[transition-state theory on r²SCAN+rVV10] amorphous Si₃N₄ surface with 4.3 NH₂ nm⁻² and 4.3 NH nm⁻², reaction [C2H3O2]* + HfCp2Me2 → Me* + [C2H3O2]Hf(C5H5)2Me (HfCp2Me2 = bis(cyclopentadienyl)dimethylhafnium) at a full inhibitor layer of acetic acid (bound by AcOH + NH2* → C2H3O2* + NH3; 4.3 per nm²), 1.16 nm² supercell, gas pressure 10 Pa (remark: not checked against measurements; from a constrained structure, not a true saddle; its edge-sharing tetrahedra may be unusually reactive; one patch of a glass that a learned potential made; other bonds change too; the slab has a lower form; the true top may be higher; with estimated vibrations): log10 A (s⁻¹), reaction from the adsorbed state, 250 °C = 10.9, log10 of the surface reaction rate constant relative to the adsorbed state, k in s⁻¹, T = 250 °C = -13.3
[HSE06] Si, H in an interstitial position paired with a substitutional Zn atom, charge 0, spin 1/2, about C1 symmetry, nucleus: Si with 3 Si at 2.32 to 2.36 Å and 1 Zn at 2.37 Å, 4.0 Å from the atom with the most spin (remark: probably depends on the cell's size): net unpaired spin inside the atomic Voronoi polyhedron = 0.133 electrons, integrated s spin density inside the atomic PAW sphere = 0.005 electrons, integrated p spin density inside the atomic PAW sphere = 0.057 electrons, integrated d spin density inside the atomic PAW sphere = 0.002 electrons
[rev-vdW-DF2] bond-breaking step that turns adsorbed C₂H₄ into adsorbed CH₂CH plus hydrogen adatom on Al/Ni-terminated NiAl(110): C–H distance in the transition state, breaking bond = 1.80 Å, magnitude of the imaginary frequency at the transition state in the rigid-slab approximation = 706 1/cm, net Bader charge on the adsorbate in the activated complex = -0.77 e, ZPE difference between transition state and initial state = -0.18 eV
[RPBE] Si adatom on MnP-structured IrSi(010) with mixed Ir–Si termination, ideal truncation of the bulk crystal (remark: the same calculation in r2SCAN missed its lab check on pure metals' adatoms; the perfect crystal would probably distort at 0 K; this ideal face wouldn't be stable in equilibrium; the crystal distorts easily, so it may depend on the cell; may not be converged with the cell's size): activation energy Q for [100] diffusion, formation plus migration, at exact stoichiometry and 300 °C = 1.43 eV, diffusion activation energy Q = E_f + E_m across [100], stoichiometric crystal at 300 °C = 1.69 eV
[r²SCAN ΔSCF] rutile SnO2 (space group P42/mnm), In on Sn's site next to interstitial H, charge 0, atom: O with 1 H at 0.98 Å, 2 Sn at 2.15 to 2.17 Å and 1 In at 2.29 Å, 1.0 Å from the defect (remark: such values missed their lab check): O 1s binding energy shift with respect to the pristine bulk = 1.99 eV, O 1s initial-state CLS vs. defect-free bulk = 1.47 eV, screening contribution to the O 1s binding-energy shift with respect to the pristine crystal = 0.52 eV
[rev-vdW-DF2] dissociation of adsorbed TaNF₄ into adsorbed TaF₄ and adsorbed N on the N-terminated (101̄1) surface of ε-TaN (remark: the saddle has no imaginary mode on a rigid slab; the barrier may be too low, as DFT didn't follow the whole path): Ta–N distance in the transition state, breaking bond = 3.24 Å, net Bader charge on the adsorbate in the activated complex = -1.40 e, ZPE difference between transition state and initial state = -0.03 eV
[HISS] regular Al-O bond near the interface of Al2O3 on GaN(0001), 1.6 Å into the amorphous Al2O3 from interface 1, the Ga face, (0001), of GaN against Al2O3, total charge 0, reaction: among the atoms of Al-O + H2, a step that breaks Ga-O, O-Al and H-H and forms Ga-H and O-H (remark: one path at one site in one model; a more direct path may be much lower; not checked against measurements): E_TS relative to neutral site + H₂(g) = 1.77 eV
[harmonic transition-state theory on RPBE//rev-vdW-DF2] H-transfer step from adsorbed Rh(C₂H₅)(PF₃)₂ to the Rh(111) surface, Rh(C₂H₅)(PF₃)₂* → Rh(C₂H₄)(PF₃)₂* + H*: 200 °C forward rate constant, log10(k/s⁻¹) = 4.5, 300 °C forward rate constant, log10(k/s⁻¹) = 5.8, 400 °C forward rate constant, log10(k/s⁻¹) = 6.8, log₁₀(k_−1/s⁻¹), reverse step, per site with θ = 1 for each reacting adsorbate, T = 300 °C = 6.3
[rev-vdW-DF2] F in place of one Ir atom 2.2 Å below the Ir(111) surface: height of F relative to the top atomic plane of the clean surface = -2.72 Å, off-centre displacement of the fluorine atom = 0.54 Å, nearest-neighbor F–Ir distance = 2.36 Å, QTAIM charge of F = -0.63 e, maximum host-atom displacement = 0.10 Å
[ωB97M-V without VV10//ωB97X-D3(BJ)] gaseous ZnEt2(OMe2), name: (dimethyl ether)diethylzinc: permanent electric dipole moment = 2.93 D
[ωB97M-V/C-PCM//B3LYP-D4 with no outer waters] reaction [GeF₂(OH)₂(H₂O)₂] + HF ⇌ [GeF₃(OH)(H₂O)₂] + H₂O in aqueous solution (remark: not checked against measurements, and ωB97M-V/SMD's mean absolute error on binding constants is 8.1 log units): log10(K_eq) at T = 25 °C = 5.3
[r²SCAN ΔSCF on r²SCAN+rVV10 geometries] pristine TiN(100), surface Ti atom (bonded to 5 N, and to N of the adsorbate; level with the adsorbate-free surface's top heavy atom; one of 3 alike) beside intact adsorbed Ta(NMe2)5, adsorbed at an areal density of 0.86/nm² (remark: its lab check passed, but had no case like this; its calibration, in a metal, may not carry over): titanium 2p3/2 electron binding energy below the Fermi level after calibration against a single experimental peak = 454.92 eV
[r2SCAN] monoclinic HfO₂ (space group P2₁/c), Mo at the Hf position, μ_tot(q = 0) = 2 μB, μ_tot(q = -1) = 3 μB (remark: such barriers missed their lab check, and real ones can be far lower): electron capture barrier E_b (classical, CCD, initial charge state q = 0) = 0.00 eV, Marcus electron-capture barrier, q = 0 = 0.00 eV
[LDA] wurtzite AlN with Sc on 25% of the cation sites, with the dopants filling whole columns along c, stress-free, Al36Sc12N48 cell, lowest unconstrained path found for polarization reversal in 48 formula units (remark: not checked against measurements): ferroelectric switching energy barrier = 75.7 meV per formula unit
[r2SCAN] RhAl (space group Pm-3m), free-standing 1.83 nm diameter [110] nanowire, 84 atoms per repeat, as Al42Rh42: broken-bond fraction of the ideal bulk-truncated structure (bulk bonds ≤ 3.09 Å) = 15 %, fraction of undercoordinated atoms in the ideal bulk-cut structure = 48 %
[harmonic transition-state theory on optB88-vdW//rev-vdW-DF2] reaction O2* → 2 O* on Ru(0001) precovered with 2.0 tmm per nm², 1.02 nm² cell, tmm: trimethylenemethane (remark: the same calculation in rev-vdW-DF2 missed its lab check on clean surfaces' barriers; an adsorbed state may be short-lived; it may split as it lands; no saddle, as the path falls straight to the products): 200 °C forward rate constant, log10(k/s⁻¹) = 12.9, 300 °C forward rate constant, log10(k/s⁻¹) = 12.8, 400 °C forward rate constant, log10(k/s⁻¹) = 12.7